DFT results

Pb$_{4}$Zn$_{2}$N$_{2}$AsP in Pm, #6; MACE-MPA-0+D3(BJ) (machine-learned potential) (remark: doubtful: it relaxed to a cell whose proportions differ from the given one's by over 8%); shear modulus (Hill average) 9.17 GPa; Young's modulus (Hill average) 24.87 GPa; Poisson's ratio (Hill average) 0.356; longitudinal speed of sound in a polycrystal 2.250 km/s; transverse speed of sound in a polycrystal 1.062 km/s; elastic Debye temperature 126.4 K
Ca$_{2}$V$_{3}$O$_{8}$ in C2/m, #12, +1.5% (001) biaxial strain, out-of-plane dimension fixed; DFT-LDA; theoretical band gap 0.00 eV
As$_{4}$PbS$_{8}$ in F-43m, #216, at a pressure of 4.5 GPa; DFT (PBEsol); reflectance at 589 nm 39.38 %; refractive index at 589 nm 4.269; extinction coefficient at 589 nm 0.636; refractive index at 193 nm 1.274; extinction coefficient at 193 nm 2.239
Ti$_{2}$SnPtS$_{8}$ in P3m1, #156, biaxially strained by -2.4% in the (0001) plane; MN15; theoretical smallest direct gap 2.765 eV